* (11$\bar{2}$0) AlGaAsSb surface in P3m1, trigonal, d$_{slab}$ = 4.2 Å: LDA computed E$_g$ (direct) 1.560 eV